Computed values

A surface Ni atom (bonded to 4 Si, and to Cl of the adsorbate; 0.2 Å above the adsorbate-free surface's top heavy atom) beside intact adsorbed AlCl3 on clean NiSi(010) surface (indexed in Pnma with b as the shortest axis) (adsorbate coverage of 0.89 per nm²) was studied in RPBE ΔSCF on r2SCAN+rVV10 geometries (remark: its lab check passed, but had no case like this; the thin slab distorts; the surface is metastable, as it has a lower form), where its Ni 2p3/2 binding energy shift relative to the substrate peak equals -0.83 eV.
the gas-phase reaction GaBr3 + H2S → GaBr2(SH) + HBr was studied in PBE0-D3(BJ), where its imaginary frequency of the transition state (absolute value) equals 196 cm⁻¹, its d_TS(S-H), breaking bond equals 1.904 Å, its d_TS(Ga-Br), breaking bond equals 2.674 Å, its forming Br-H bond length in the transition state equals 1.558 Å and its forming Ga-S bond length in the transition state equals 2.278 Å.
Within LAK on r2SCAN geometries, an O atom (bonded to 2 Ga and 2 Zn; 3.44 Å from the defect) at an O vacancy holding one H (charge -1; as H on metal; the missing O was bonded to 2 In and 1 Ga; nearest metals Ga at 1.5 Å, In at 1.8 Å, In at 2.3 Å, Zn at 3.1 Å and Zn at 3.2 Å) in amorphous InGaZnO4 generated with a cooling rate of 3 K/ps (remark: such values missed their lab check; a learned potential made the glass; it may ionize in a larger cell; metals trap two of the electrons, and in HSE06 such forms are almost never as stable as charge +1) is found to have a ¹⁷O quadrupolar coupling constant C_Q of 3.21 MHz.
A Ga atom (bonded to 4 O; 3.46 Å from the defect) at an O vacancy holding two H (charge 0; as two H on metals; the missing O was bonded to 3 Ga; nearest metals Ga at 1.8 Å, Ga at 1.8 Å, Ga at 2.5 Å, Ga at 3.1 Å and Ga at 3.5 Å) in Ga2O3 (amorphous) was studied in r2SCAN (remark: not checked against measurements; a learned potential made the glass; with the core hole its sign may differ), where its initial-state ΔBE(Ga 1s) vs. the Ga mean in the defect-free film equals 0.46 eV and its initial-state Ga 1s core-level shift (CLS) from the same atom's binding energy in the pristine structure equals 0.15 eV.
gaseous Fe(MeCp)2 was studied in PBE0-D3(BJ), where its dipole moment equals 0.42 D, its HOMO energy level equals -5.74 eV, its calculated H-L gap equals 5.58 eV, its vibrational zero-point energy equals 593.5 kJ mol⁻¹, its S°_298 equals 435 J/(mol K) and its harmonic wavenumber of the most intense infrared absorption equals 3043 cm⁻¹.
the gas-phase ion-pair formation e⁻ + InH3(NHMe2) → InH3⁻ + HNMe2⁺ + e⁻ was studied in B2GP-PLYP-D3(BJ)//ωB97X-D3(BJ) (remark: not checked against measurements), where its 0 K thermochemical limit for the reaction equals 8.64 eV.
polar orthorhombic (Pca21) ZrO2 with Ta on 12.5% of the cation sites and N on 6.25% of the anion sites (zero external stress, one special quasi-random Zr28Ta4O60N4 cell, domain-wall-free switching with interchange of the spacer and polar layers) was studied in r2SCAN+rVV10 (remark: this method missed its lab check; another path to the same state is lower; real films switch at far lower fields), where its theoretical intrinsic coercivity from the steepest slope of the polarization-reversal path, forward equals 13.0 MV/cm and its intrinsic coercive field from max. dE/dP along the path, backward switching equals 8.6 MV/cm.
Within RPBE, a regular Al-Sn bond near the interface of amorphous Al2O3 on SnO(001) (0.7 Å into the SnO from interface 1, total charge 0, reaction: Al-Sn + H2 → Al-H + H-Sn) (remark: one path at one site in one model; not checked against measurements) is found to have a transition-state energy relative to the isolated neutral site and gas-phase H2 of 3.11 eV and an E_FS − E(site⁰) − E(H2, gas) of 3.03 eV.
Within LAK + Landauer transport, the C54 TiSi2 60° (1 2 0)/(-1 5 0) asymmetric GB (with c the longest axis and a the shortest) (remark: the same calculation in r2SCAN missed its lab check on pure metals' clean boundaries) is found to have a specific resistance of 1.91 fΩ m², a 1 − T̄ for electrons incident from the (1 2 0) grain (T̄ = mean transmission probability) of 55.2 %, a 1 − T̄ for electrons incident from the (-1 5 0) grain (T̄ = mean transmission probability) of 53.6 % and an area-normalised Landauer conductance, G/A of 0.2846 ×10¹⁵ S/m².
Within LC-ωPBE-D3(BJ)/SMD//B3LYP-D4, Si–N bond cleavage by H2O in the hydrogen-rich nitride or polysilazane cluster model SiH3-NHSiH3 in aqueous solution (pure water, 3 explicit water molecules added, via the associative pathway) (remark: this method missed its lab check; the change with temperature is unreliable; ωB97M-V's Si-N barriers are far below those from measured etch rates) is found to have a log10 of the Eyring rate constant per bond (s⁻¹) in pure water at 80 °C of -2.1 and a log10 of the Eyring rate constant per bond (s⁻¹) in pure water at 160 °C of -0.7.
Within r2SCAN, Ga-site B next to N-site F in gallium nitride (GaN) (defect charge of +2) is found to have an avg. Bader charge (2 Ga sites, 3.9 Å from defect center) of 1.61 e and an avg. Bader charge (2 N sites, 4.2 Å from defect center) of -1.60 e.
gaseous [GaH2(NEt2)]2 was studied in PBE0-D3(BJ), where its dipole moment equals 0.01 D, its HOMO energy level equals -6.98 eV, its calculated H-L gap equals 6.79 eV, its vibrational zero-point energy equals 813.3 kJ mol⁻¹, its S°_298 equals 550 J/(mol K) and its harmonic wavenumber of the most intense infrared absorption equals 706 cm⁻¹.
Si substituting for Ga at an intrinsic stacking fault (ISF) on (111) in gallium arsenide (GaAs) (F-43m, cubic) (defect charge of +1) was studied in r2SCAN (VASP) (remark: not checked against measurements; uncertain by about 0.005 eV from the potential step across the fault), where its dopant segregation energy at the site closest to the fault plane, taken from the side of the polar fault with the lower dopant energy, negative values meaning segregation is favored equals -0.006 eV and its minimum segregation energy over sites near the planar fault, for the side of the polar fault on which the defect has the lower energy, negative if bound to the fault equals -0.013 eV.
Within RPBE//r2SCAN+rVV10, the reaction H* + H* → H2(g) (recombinative desorption) at neighbouring atoms of two dimers in one row (Ge-H and Ge-H) on otherwise clean Si(001)-2×1 (2.36 nm² cell) (remark: not checked against measurements; a state with two lone dangling bonds may have a lower, spin-polarized form) is found to have a reaction energy ΔE_r to the isolated products of 0.53 eV, a ΔE_rxn (adsorbed products, before desorption) of 0.55 eV and an E_des (product) of -0.02 eV.
Within rev-vdW-DF2, the ZnCl/Cu(111) adsorption system (remark: this method missed its lab check) is found to have a formation energy w.r.t. Zn(s) + HCl(g) + H2(g) of -1.25 eV.
Within r2SCAN+rVV10, the 180° DW on (010) in o-ZrO2 (Pca21) (with the tetragonal pattern reversed and the polar layers shifted by half a cell, at -3% biaxial strain across the polar axis) (remark: not checked against measurements; the cell's two walls differ) is found to have a wall energy of 230.7 mJ/m², a barrier for the whole wall to move one step, with oxygen staying in its cation tetrahedron of 200.2 mJ/m² and an electric field at which the rigid-wall migration barrier vanishes at 0 K, with oxygen staying inside its cation tetrahedron of 4.4 MV/cm.
Within PBE0-D3(BJ), the gas-phase reaction TeH(OtBu) → Te + tBuOH (remark: not checked against measurements; spin-orbit coupling is treated only roughly) is found to have a reaction enthalpy at 298 K of 45.3 kJ mol⁻¹ and a ΔS of reaction at T = 298 K and p = 1 bar of 121 J/(mol K).
the Rh(acac)3 adsorbate on the (111) face of Rh bearing an adlayer of 23.5 boron atoms per square nanometer (1.57 nm² cell, acac: acetylacetonate) was studied in r2SCAN+rVV10//rev-vdW-DF2 (remark: the same calculation in rev-vdW-DF2 missed its lab check on clean surfaces; the surface itself rearranges; the layer has a lower arrangement that the search missed; the search may have missed a lower arrangement of the layer; the slab's lower magnetic state isn't used), where its adsorption energy E_ads (negative = bound) equals -1.72 eV and its adsorption energy difference from the bare surface (positive if weaker) equals 1.55 eV.
an isolated Be⁰–In⁰ atom pair (lowest state found, impact parameter b = 0, vs. E_cm) was studied in scalar-relativistic CCSD(T) (remark: not checked against measurements), where its minimum approach distance at an energy of 1 eV equals 1.940 Å, its minimum approach distance at an energy of 3 eV equals 1.716 Å, its minimum approach distance at an energy of 10 eV equals 1.382 Å, its minimum approach distance at an energy of 30 eV equals 1.079 Å, its minimum approach distance at an energy of 100 eV equals 0.798 Å and its minimum approach distance at an energy of 300 eV equals 0.577 Å.
V_Hf–V_Si complex in hafnium monosilicide (HfSi) (Pnma, orthorhombic) was studied in r2SCAN (remark: not checked against measurements), where its pair binding energy for Si vacancy and Hf vacancy (positive = bound) equals 0.69 eV.
Within CCSD(T)//ωB97X-D3(BJ), the gas-phase EI fragmentation GeH2(NH2)2 + e⁻ → [GeH(NH2)2]⁺ + H + 2e⁻ (remark: not checked against measurements) is found to have a 0 K thermochemical limit for the reaction of 9.74 eV.
An O atom (bonded to 1 In and 3 Zn; 3.16 Å from the defect) at an O vacancy holding two H (charge +2; as one H on metal and a hydroxyl; the missing O was bonded to 1 Ga and 2 Zn; nearest metals Ga at 1.8 Å, Zn at 1.9 Å, Zn at 2.9 Å, Ga at 3.3 Å and Zn at 3.4 Å) in amorphous phase of In-Ga-Zn-O with 1:1:4 cation stoichiometry was studied in LAK on r2SCAN geometries (remark: such values missed their lab check; a learned potential made the glass), where its ¹⁷O quadrupolar coupling constant C_Q equals -2.84 MHz.
Within r2SCAN+rVV10, the reaction [C5HF6O2]* + MoCl5 → Cl* + [C5HF6O2]MoCl4 at a full inhibitor layer of hexafluoroacetylacetone (enol) (bound by Hhfac + NH2* → C5HO2F6* + NH3; 1.7 per nm²), less one molecule per cell, on amorphous Si3N4 surface with 4.3 NH2 nm⁻² and 4.3 NH nm⁻² (cell footprint 1.16 nm²) (remark: one patch of a glass that a learned potential made; other bonds change too; the slab has a lower form) is found to have a transition-state Bader charge of the reacting Si atom of 3.12 e, a transition-state Bader charge of the reacting O atom of -1.20 e, a transition-state Bader charge of the reacting Mo atom of 1.88 e and a transition-state Bader charge of the reacting Cl atom of -0.74 e.
Within B2GP-PLYP-D3(BJ)//ωB97X-D3(BJ), the gas-phase dissociative electron attachment e⁻ + AlMe(acac) → Al(acac)⁻ + CH3 (acac: acetylacetonato) (remark: not checked against measurements) is found to have a 0 K thermochemical limit for the reaction of 1.31 eV.
Within B2GP-PLYP-D3(BJ)//ωB97X-D3(BJ), the F-loss channel forming IrO2F⁻ in DEA to gaseous IrO2F2 (remark: not checked against measurements; spin-contaminated) is found to have a 0 K thermochemical limit for the reaction of -0.70 eV.
Within HSE06 on r2SCAN geometries, an O vacancy holding one H (charge 0; with one electron trapped on metals) in amorphous phase of In-Ga-Zn-O with 4:1:1 cation stoichiometry (remark: not checked against measurements; a learned potential made the glass; such forms are almost never the stable ones; most sites may ionize in a larger cell; some sites aren't minima in HSE06; some sites ionize in HSE06) is found to have a mean overall electron spin resonance rms line width due to In, Ga and H hyperfine structure across 7 sites of 238.5 mT, a SD of the complete ESR hyperfine pattern from In, Ga and H (minimum of 7 sites) of 82.7 mT, an rms width of the whole ESR spectrum from In, Ga and H hyperfine splittings (largest of 7 sites) of 502.1 mT and a site-to-site variability (1σ) of the overall EPR envelope width, taken as a standard deviation, from In, Ga and H hyperfine structure (7 sites) of 152.7 mT.
gaseous Ru(C6H6)2⁻ (doublet, rearranged, anion of: bis(benzene)ruthenium) was studied in ωB97X-D3(BJ) (remark: the ion is at best metastable), where its ZPE equals 5.421 eV.
Within HSE06, Hf-site La next to an interstitial H atom in monoclinic hafnium oxide (P2_1/c, monoclinic) (charge +1, spin 1/2, about C1 symmetry, nucleus: Hf with 7 O at 2.00 to 2.32 Å, 2.1 Å from the atom with the most spin) (remark: the isotropic part lacks core polarization) is found to have a ¹⁷⁷Hf A-tensor eigenvalue of smallest magnitude of -21.7 MHz, an intermediate-magnitude principal value of the ¹⁷⁷Hf hyperfine tensor of -24.0 MHz and a largest-magnitude principal value of the ¹⁷⁷Hf hyperfine tensor of -26.3 MHz.
Within r2SCAN, a Ga atom (bonded to 4 O at 1.80 to 1.88 Å) (the higher in coupling of 2 such) in amorphous In-Ga-Zn oxide (In:Ga:Zn = 10:1:1) (defect-free, quenched sample 4) (remark: such values missed their lab check; a learned potential made the glass) is found to have a ⁷¹Ga C_Q of 18.9 MHz and an EFG asymmetry parameter η of 0.88.
Within LAK on r2SCAN geometries, a Zn atom (bonded to 4 O at 1.91 to 2.06 Å) in amorphous phase of In-Ga-Zn-O with 2:1:2 cation stoichiometry (melt-quench model no. 3, without defects) (remark: such values missed their lab check; a learned potential made the glass) is found to have a C_Q(⁶⁷Zn) of 20.1 MHz.
An H atom (neighbours In at 1.70 Å (which has 3 O); nearest O at 2.33 and 2.49 Å; H at 2.29 Å) at an O vacancy holding two H (charge 0; as two H on metals; the missing O was bonded to 3 In and 1 Ga; nearest metals Ga at 1.8 Å, In at 2.3 Å, In at 2.7 Å, In at 2.7 Å and In at 3.4 Å) in amorphous phase of In-Ga-Zn-O with 3:1:1 cation stoichiometry was studied in HSE06 on r2SCAN geometries (remark: such values missed their lab check, which had only other elements; a learned potential made the glass), where its C_Q(²H) equals 0.074 MHz and its EFG asymmetry parameter η equals 0.10.
Within PBEsol, Si at the Σ5 (001) twist grain boundary in bcc Mo (1.01 solute atoms per nm²) (remark: the same calculation in r2SCAN missed its lab check) is found to have a most negative segregation energy among the sites, from the most stable site in bulk Mo (negative = attractive) of -0.80 eV.